First-principles data

Compound & Space group & Functional & Daylight through a 10 nm film [%] \\
\hline
Sr$_{3}$Pd$_{2}$Si$_{4}$ (strontium palladium silicide) & C2/m, No. 12 & DFT-r2SCAN & 41 \\